At the r2SCAN+rVV10 level, the ligand transfer F* + GeCl4 → Cl* + GeFCl3, which hands Cl to the added Al atom (originally bonded to 5 F) on (01-12) face of α-AlF3 after addition of one AlF3 formula unit (1.92 nm² cell) (remark: not checked against measurements; the product has a lower form) shows an E_rxn, isolated reactants to isolated products of 0.81 eV and a product desorption energy of 0.55 eV.

According to r2SCAN on r2SCAN+rVV10 geometries, the reaction B-C + CH3OH → B-OCH3 + H-C of one molecule with one B-C bond in amorphous SiBCN with 8% H (modelled as Si28B24N54C8H10) (mean over 3 typical bonds) (remark: the same calculation in r2SCAN+rVV10 missed its lab check on reaction energies; the glass is a bond-switching model; this glass's gap and easiest reactions may be those of defects; many such bonds gave no path) has an energy change on reaction, starting from the free gas and the gas-free glass (negative when favoured) of 1.08 eV.

At the r2SCAN+rVV10//rev-vdW-DF2 level, CH3CH(CH3)N* dissociation to CH3C(CH3)N* and H* on NiSi(010) with mixed Ni/Si termination (indexed with b < a < c) (remark: not checked against measurements) shows a ΔE of reaction with adsorbates at infinite separation of 0.14 eV.

According to optB88-vdW//rev-vdW-DF2, the dissociation of SiFI2* into SiFI* and I* on the Si-terminated HfSi(210) surface (lattice parameters b < c < a) (remark: not checked against measurements) has a ΔE of reaction with adsorbates at infinite separation of 0.04 eV.

At the optB88-vdW//rev-vdW-DF2 level, the reaction CH2CCC* → CHCCC* + H* on Sc/Si-terminated ScSi(010) (axes c < a < b) (remark: not checked against measurements) shows a ΔE of reaction with adsorbates at infinite separation of 0.34 eV.

According to rev-vdW-DF2//r2SCAN+rVV10, the etch step *Hf + *OH + HF(g) + NH3(g) → *Hf-F + H2O(g) + NH3(g) (HF turning OH into H2O, with NH3 as the proton's relay) on amorphous HfO2 with 6.7 OH per nm² (1.19 nm² cell) (remark: not checked against measurements; one patch of a glass that a learned potential made; the product is barely a minimum) has a ΔE_rxn (separated reactants → adsorbed products, before desorption) of -1.51 eV.

According to PBE0-D3(BJ) on r2SCAN+rVV10 geometries, the reaction Zn-O + HBr → Zn-Br + H-O of one molecule with one Zn-O bond in amorphous InGaZnO4 (at one 2.01 Å bond picked as typical, with the attacked Zn bonded to 4 O, and the leaving O to 2 Zn and 2 In at angles of 107°, 118° and 127° to the bond) (remark: the same calculation in r2SCAN+rVV10 missed its lab check on reaction energies; a learned potential made the glass; other bonds change too; the search is unsure in glasses with a metal; the molecule falls apart with no barrier) has an energy change on reaction, starting from the free gas and the gas-free glass (negative when favoured) of 0.89 eV.

According to HSE06-D3(BJ)//r2SCAN+rVV10, the reaction GeH2C4H9* → GeH3* + CH2C(CH3)2(g) (β-hydride elimination; the group's β H atom goes to the Ge atom that bore the alkyl) at the two atoms of one dimer (Ge-GeH2C4H9 and Ge-H) on otherwise H-covered Si(001)-2×1, with its top layer of Ge (2.36 nm² cell) (remark: not checked against measurements) has a ΔE_rxn (to separated products) of 1.30 eV, a ΔE_rxn to the adsorbed products, prior to product desorption of 1.07 eV and a desorption energy of the gas-phase product of 0.23 eV.

At the optB88-vdW//rev-vdW-DF2 level, the reaction Hf(NH2)CpCl2* → Hf(HCl)Cp(NH)Cl* on Hf/N-terminated HfN(100) (remark: this method puts whole depositions too far uphill) shows a ΔE of reaction with adsorbates at infinite separation of 2.78 eV.

According to RPBE//r2SCAN+rVV10, the reaction O-GaEt2* + H2O → O-GaEt(OH)* + C2H6 (co-reactant's ligand exchange; following O-H* + GaEt3 → O-GaEt2* + C2H6; the grafted Ga is bonded to one O and one OH of the surface) on hydroxylated α-Al2O3(0001), with 15.3 bridging OH per nm² (1.37 nm² cell) (remark: not checked against measurements) has an E(separated products) − E(separated reactants) of -1.41 eV, an energy of the adsorbed products relative to the separated reactants, prior to desorption of -1.22 eV and a desorption energy of the gas-phase product of -0.19 eV.

At the rev-vdW-DF2 level, the reaction Rh(cyclo[CCH2CH2CHCHCH2CH2CH])* → Rh* + cyclo[CCH2CH2CHCHCH2CH2CH]* on Rh(211) precovered with 15.0 O per nm² (1.07 nm² cell) (remark: this method puts whole depositions too far uphill; the surface itself rearranges; the layer rearranges into a higher form than its reference, and a lower one may exist; the search may have missed a lower arrangement of the layer) shows a ΔE of reaction with adsorbates at infinite separation of 0.54 eV.

At the r2SCAN+rVV10//rev-vdW-DF2 level, the reaction Zr(CH3)* → Zr* + CH3* on Al-terminated D023-ZrAl3(110) (remark: this method puts whole depositions too far uphill) shows a ΔE of reaction with adsorbates at infinite separation of 0.41 eV.

According to r2SCAN+rVV10//rev-vdW-DF2, the surface reaction Zn(Me-amd)(C2H5)* ⟶ Zn(C2H5)* + Me-amd* on a Ni(111) slab (Me-amd: N,N'-dimethylacetamidinate) (remark: this method puts whole depositions too far uphill) has a ΔE of reaction with adsorbates at infinite separation of -0.32 eV.

According to optB88-vdW//rev-vdW-DF2, the dissociation of adsorbed AlH(CH3)2 into adsorbed Al(CH3)2 and H on Al/Rh-terminated RhAl(110) with 5.9 preadsorbed Cl atoms per nm² (1.01 nm² cell) (remark: this method puts whole depositions too far uphill; a bond is so stretched that an adsorbate may be little more than its pieces; the layer rearranges into a higher form than its reference, and a lower one may exist; it may split as it lands) has a ΔE of reaction with adsorbates at infinite separation of -0.09 eV.

At the optB88-vdW//rev-vdW-DF2 level, the reaction Ni(iPr-amd)* + H* → Ni* + HiPr-amd* on Al-terminated NiAl(100) (HiPr-amd: N,N'-diisopropylacetamidine, iPr-amd: N,N'-diisopropylacetamidinate) (remark: this method puts whole depositions too far uphill) shows a ΔE of reaction with adsorbates at infinite separation of 0.22 eV.

At the rev-vdW-DF2 level, the reaction cyclo[C(CH2CH3)CH2CH2CHCH]* → EtCpH* + H* on Al/Ru-terminated RuAl(110) (EtCpH: 1-ethylcyclopentadiene) (remark: not checked against measurements) shows a ΔE of reaction with adsorbates at infinite separation of -0.41 eV.